DFT results

| formula | system | theory | remark | adsorption energy penalty vs. the clean surface (positive = weaker binding) [eV] |
|---|---|---|---|---|
| BH3 adsorbed on the (211) face of iridium with an existing adlayer of 1.6 acac/nm² | 1.82 nm² cell, acac: acetylacetonate | RPBE//rev-vdW-DF2 | the same calculation in rev-vdW-DF2 missed its lab check on clean surfaces; a bond is so stretched that an adsorbate may be little more than its pieces; an adsorbed state may be short-lived; the layer has a lower arrangement that the search missed; the search may have missed a lower arrangement of the layer; the clean surface was searched harder than the layer; the clean surface's cell may differ in width | 0.38 |
| Ru(PhEt)(chd) adsorbed on Ru(10-15) precovered with 5.9 O per nm² | 1.69 nm² cell, PhEt: ethylbenzene, chd: 1,3-cyclohexadiene | rev-vdW-DF2 | this method missed its lab check on clean surfaces; a bond is so stretched that an adsorbate may be little more than its pieces; the layer rearranges into a higher form than its reference, and a lower one may exist; an adsorbate's ring lies on the surface, and has nearly left its metal; an adsorbed state may be short-lived; the search may have missed a lower arrangement of the layer | 2.25 |